Task: estimate the rev-vdW-DF2//r²SCAN+rVV10 result for HfCp(NMe2)3 adsorbed on bare Si(100), with buckled dimers (p(2×2)) (associative (non-dissociative) adsorption at 0.85 nm⁻²) (remark: the same calculation in r2SCAN+rVV10 missed its lab check; partly dissociated, with a bond stretched by over 18%).
Answer: adsorbate binding energy E$_b$ (more negative = stronger binding) -2.90 eV

Task: estimate the r2SCAN result for N on O's site in amorphous In-Ga oxide (In:Ga = 3:1) (at an O site originally bonded to Ga at 1.84 Å, Ga at 1.98 Å, In at 2.24 Å, In at 2.43 Å, Fermi level at the conduction band minimum, against ½N2 and ½O2) (remark: a learned potential made the glass; not checked against measurements, and a related check on crystals missed; one site in one model).
Answer: E$_f$ (q = +1) 4.62 eV and E$_f$ (q = -1) 4.30 eV

Task: estimate the PBEsol ΔSCF on r²SCAN+rVV10 geometries result for a C atom (in C10H29N4Ta; bonded to N and 3 C) of reacted Ta(NtBu)(NMe2)3 (turned into C10H29N4Ta (with H2 from the slab, on O)) on α-cristobalite SiO2(101) with 4.9 single silanols per nm² (coverage 0.61 per nm²) (remark: not checked against measurements; other products may be lower).
Answer: core-level C 1s binding-energy shift (relative to C bonded to N and 3 C in gaseous Ta(NtBu)(NMe2)3) 0.71 eV

Q: What does HSE06 on r²SCAN geometries give for a Zn atom (bonded to 4 O; 2.98 Å from the defect) (the higher in coupling of 2 such) at an O vacancy (charge 0; the missing O was bonded to 2 In and 2 Zn; nearest metals In at 1.5 Å, Zn at 1.9 Å, In at 2.6 Å, Zn at 3.0 Å and Zn at 3.0 Å) in amorphous indium-zinc oxide (1:2 In:Zn) (remark: such values missed their lab check; a learned potential made the glass; the sign means little, as η is near 1)?
A: The ⁶⁷Zn quadrupolar coupling constant C_Q is -26.7 MHz.

Q: What does optB86b-vdW give for bilayer SnS$_2$ stacked AbC AcB with one layer rotated in plane by 180° (-2% in-plane biaxial strain, sites labeled bottom to top, uppercase for anions and lowercase for cations) (remark: not checked against measurements)?
A: The energy of the valence band top measured from the vacuum level above is -6.687 eV and the conduction band edge with respect to the vacuum level above the slab is -5.379 eV.

Q: What does harmonic transition-state theory on r²SCAN+rVV10//rev-vdW-DF2 give for the reaction Ti(N(CH3)2)2Cl* → Ti(N(CH3)2)2* + Cl* on Si-terminated C49-TiSi2(021) (axes a < c < b) (remark: the same calculation in rev-vdW-DF2 missed its lab check on barriers)?
A: The log10 k$_{fwd}$ (s⁻¹) at 200 °C is 7.7, the log10 k$_{fwd}$ (s⁻¹) at 300 °C is 8.8, the log10 k$_{fwd}$ (s⁻¹) at 400 °C is 9.6 and the base-10 logarithm of the per-site reverse rate constant in s⁻¹ at 300 °C and unit coverages is 7.5.

Task: estimate the r²SCAN+rVV10 result for a polar o-phase (Pca21) Hf$_{0.5}$Zr$_{0.5}$O$_2$ (101) film with 12 layers of metal ions and vacuum on both sides (spontaneous polarization along c, Hf/Zr/Hf/Zr plane sequence, 1 OH⁻/37 Å² added to the + face, 1 H⁺/37 Å² to the − face) (remark: not checked against measurements).
Answer: percentage change from bulk in the separation of cation layers 1 and 2 (labelled from the positively polarised face) -9.3 %, percentage change from bulk in the separation of cation layers 2 and 3 (labelled from the positively polarised face) 1.1 %, percentage change from bulk in the separation of cation layers 3 and 4 (labelled from the positively polarised face) 0.6 %, percentage change from bulk in the separation of cation layers 4 and 5 (labelled from the positively polarised face) -0.5 %, percentage change from bulk in the separation of cation layers 5 and 6 (labelled from the positively polarised face) -0.4 % and percentage change from bulk in the separation of cation layers 6 and 7 (labelled from the positively polarised face) 0.1 %

Q: What does HSE06-D3(BJ)//r²SCAN+rVV10 with a ωB97M-V cluster correction give for the reaction SnH4(g) → SnH3* + H* (dissociative adsorption) at the two atoms of one dimer (bare Ge and bare Ge) on otherwise H-covered Ge(001) with a (2×1) reconstruction (periodic surface cell, 2.56 nm²) (remark: r2SCAN+rVV10 missed its lab check on barriers)?
A: The forward reaction barrier from the adsorbed state is 0.37 eV, the relative energy of the transition state (zero = separated reactants) is -0.27 eV, the reverse activation barrier E$_a$(rev) is 1.90 eV and the energetic span of the reaction path (largest rise from any state to a later one) is 0.37 eV.

Q: What does one-shot HSE06 on r²SCAN+rVV10 orbitals and geometries give for a self-standing TiO$_2$(111) film of 2 cationic layers derived from the bulk brookite structure (indices based on a 9.2 × 5.4 × 5.1 Å unit cell, bare surfaces) (remark: not checked against measurements)?
A: The surface energy per unit area (mean of both faces) is 0.85 J/m^2.

Q: What does transition-state theory on HSE06-D3(BJ)//r²SCAN+rVV10 give for bis(ethylcyclopentadienyl)ruthenium adsorbed on a full inhibitor layer of (dimethylamino)trimethylsilane (bound by SiMe3(NMe2) + H* → SiC3H9* + C2H7N; 3.9 per nm²), less one molecule per cell, on non-crystalline Ta$_2$O$_5$ with 4.7 surface OH groups per square nanometer (simulation cell cross-section 1.27 nm²) (remark: not checked against measurements; crowded by its periodic images; one patch of a glass that a learned potential made; the slab has a lower form; with estimated vibrations)?
A: The Arrhenius E$_a$ for molecular desorption at 250 °C is 0.68 eV, the log10 of the rate constant for non-dissociative desorption in s⁻¹ at 150 °C is 10.1, the log10 of the rate constant for non-dissociative desorption in s⁻¹ at 250 °C is 11.7 and the log10 of the rate constant for non-dissociative desorption in s⁻¹ at 350 °C is 12.7.

Q: What does PBEsol give for Ca-Ti co-doped wurtzite GaN with 8.33% Ca and 8.33% Ti on the cation sites (zero external stress, random alloy modelled by one Ga$_{40}$Ca$_4$Ti$_4$N$_{48}$ SQS) (remark: not checked against measurements)?
A: The kt² is 3.6 %.

Q: What does PBEsol give for P at the Σ7 (321)[-111] symmetric tilt grain boundary in fcc Ir (one solute atom per 0.83 nm²) (remark: only its sign in r2SCAN was checked against measurements)?
A: The ΔW$_{sep}$ per solute atom (Rice-Wang), solute at the most stable site of either fracture surface, negative for embrittlement is -1.83 eV.

Q: What does transition-state theory with Eckart tunneling on PBE0-D3(BJ)//ωB97X-D3(BJ) give for the gas-phase oxidative addition Rh(hfac)(CO) + NH3 → RhH(hfac)(NH2)(CO) (hfac: hexafluoroacetylacetonate) (remark: the same calculation in ωB97M-V missed its lab check on rates; may be far slower at low pressure; the pair may be trapped as a complex)?
A: The log10 of the bimolecular rate constant in cm³/(molecule·s) at 100 °C (high-pressure limit) is -13.2, the log10 of the bimolecular rate constant in cm³/(molecule·s) at 200 °C (high-pressure limit) is -13.4, the log10 of the bimolecular rate constant in cm³/(molecule·s) at 300 °C (high-pressure limit) is -13.5 and the log10 of the bimolecular rate constant in cm³/(molecule·s) at 400 °C (high-pressure limit) is -13.5.

Q: What does RPBE//rev-vdW-DF2 give for the elementary step BH$_2$* + * → BH* + H* on Ni(111) (remark: not checked against measurements)?
A: The reaction energy with each species adsorbed separately is -0.16 eV.

Q: What does PBEsol (partly with r²SCAN force constants) + T-matrix and Boltzmann transport give for an antimony atom occupying an aluminum lattice site in aluminum arsenide (neutral charge state) (remark: the same calculation in r2SCAN missed its lab check; from a small supercell, whose images affect the defect strongly)?
A: The defect concentration at which κ$_{latt}$(300 K) is 10% below its defect-free value is 1.2e+18 per cm³ and the defect concentration at which κ$_{latt}$(300 K) is 50% below its defect-free value is 2.7e+19 per cm³.

Q: What does r2SCAN give for a niobium atom occupying an aluminum lattice site in aluminum nitride?
A: The shortest Nb–N separation, defect charge +1 is 1.97 angstrom, the off-center displacement of Nb (charge state +1) is 0.16 angstrom, the shortest Nb–N separation, defect charge 0 is 2.07 angstrom, the off-center displacement of Nb (charge state 0) is 0.27 angstrom, the shortest Nb–N separation, defect charge -1 is 2.09 angstrom and the off-center displacement of Nb (charge state -1) is 0.24 angstrom.

Task: estimate the HSE06 on r²SCAN geometries result for a Ga atom (neighbours O at 1.88, 1.90 and 1.92 Å; nearest metal Ga at 3.08 Å; 1.9 Å from the defect) with the most spin in its sphere at an O vacancy holding one H (charge 0; as H on metal; the missing O was bonded to 1 In and 3 Ga; nearest metals Ga at 1.9 Å, Ga at 2.1 Å, In at 2.3 Å, Ga at 2.3 Å and In at 3.5 Å) in amorphous indium-gallium oxide (1:5 In:Ga) (remark: a learned potential made the glass; it may ionize in a larger cell; this form is never the stable one in HSE06).
Answer: l = 0 component of the spin population in the atom's PAW augmentation sphere 0.168 electrons, l = 1 projected spin population in the atom's PAW augmentation sphere 0.096 electrons and local d spin magnetization in the PAW sphere 0.011 electrons

Task: estimate the r2SCAN result for H interstitial in amorphous In-Ga-Zn-O (In:Ga:Zn = 1:4:1) (in charge state -1, bonded as H–O(Ga)2 with O–Ga distances 1.86, 1.96 Å, next O 1.72 Å from H) (remark: a learned potential made the glass; this method's wavenumbers just missed their lab check).
Answer: ω(O-H), harmonic stretch 3213 1/cm, length of the O–H bond 0.989 angstrom and Bader atomic charge of H 0.62 e

Q: What does ωB97X-D3(BJ) give for gaseous TiCl4(AsH3)⁺ (doublet, cation of: (arsine)tetrachlorotitanium)?
A: The highest Cl Hirshfeld spin population is 0.10 and the Hirshfeld spin population on the arsine ligand is 0.70.

Task: estimate the transition-state theory on optB88-vdW//r²SCAN+rVV10 result for butanethiol adsorbed on H-covered Co(0001) (1 ML, fcc sites) (0.84 nm² surface unit cell, gas-phase pressure of 10 Pa) (remark: not checked against measurements).
Answer: log10 of the equilibrium site occupancy (fraction of sites) by the intact molecule at 250 °C, neglecting reactions -6.7

Q: What does ωB97M-V//ωB97X-D3(BJ) give for gaseous MoOBr3 (name: tribromooxomolybdenum) (remark: not checked against measurements)?
A: The adiabatic IP is 8.58 eV, the vertical electron affinity (VEA) is 2.89 eV, the EA_ad is 3.38 eV and the vertical detachment energy (VDE) of the anion is 3.73 eV.

Task: estimate the harmonic transition-state theory on r²SCAN+rVV10//rev-vdW-DF2 result for H atom transfer from adsorbed SiHN(CH$_3$)$_2$ to the Si-terminated Mo$_5$Si$_3$(110) surface, leaving SiN(CH$_3$)$_2$* (remark: the same calculation in rev-vdW-DF2 missed its lab check on barriers).
Answer: log10 k$_{fwd}$ (s⁻¹) at 200 °C 8.0, log10 k$_{fwd}$ (s⁻¹) at 300 °C 8.9, log10 k$_{fwd}$ (s⁻¹) at 400 °C 9.6 and base-10 logarithm of the per-site reverse rate constant in s⁻¹ at 300 °C and unit coverages 5.5

Task: estimate the r2SCAN result for an O atom (bonded to 3 Ga; to 2 Ga and 1 Zn without the defect; 3.00 Å from the defect) at interstitial H (charge -1; as H on metal; nearest metals Ga at 1.5 Å, Ga at 1.8 Å, Ga at 3.0 Å, Ga at 3.1 Å and Ga at 3.2 Å) in amorphous gallium-zinc oxide (5:1 Ga:Zn) (remark: not checked against measurements; a learned potential made the glass; usually not the lowest form at this charge; without the cell's charged background, about 0.2 eV higher per unit of positive charge; with the core hole its sign may differ).
Answer: ΔE$_B$(O 1s, initial state) with respect to the pristine-film O average 0.11 eV and initial-state O 1s core-level shift (CLS) from the same atom's binding energy in the pristine structure 0.07 eV

Task: estimate the rev-vdW-DF2//r²SCAN+rVV10 result for the ligand transfer O* + SF4 → O-SF3* + F*, which hands F to a top Co atom (originally bonded to 5 O) on pristine CoO(100) surface (1.42 nm^2 surface supercell) (remark: not checked against measurements; a higher saddle may lie on the way).
Answer: apparent activation barrier relative to the separated reactants -0.82 eV and barrier height for the reverse reaction 0.44 eV